Calculated properties

Q: What does RPBE at r²SCAN's lattice give for the V(Mg)-H(i) complex in cubic MgO [Fm-3m] (q = -1, C_4v)?
A: The hydrogen–oxygen bond distance in the defect center is 0.989 angstrom and the H...O separation between the hydrogen of the defect and the closest acceptor it points towards is 2.419 angstrom.